Calculated properties

YCo₂Ga₂ (I4/mmm), (1 0 0) facet, 4.0 Å thick layer
functional: DFT-r2SCAN
remark: doubtful
net magnetization: 0.51 μB per atom

Ni3Cu4 (C2/m), (100) surface, 5.4 Å film
functional: PBEsol+SOC
net magnetization: 0.14 μB per atom

Y₂Pt₁₀AlGa₃ (Amm2)
functional: DFT-r2SCAN
mean interatomic distance between gallium and its 12 nearest neighbouring atoms: 2.716 Å

VTeSe4, Br substituting for Se (site 2 of 2) in a sheet, 1 in 24
functional: DFT-PBEsol
lattice parameter along the a axis: 5.990 Å
b-axis lattice constant: 16.87 Å
vertical height h between the lowest and highest atoms: 3.922 Å
mean dopant–neighbour distance over the 3 closest atoms: 2.776 Å
relative change in area per atom: 2.970 %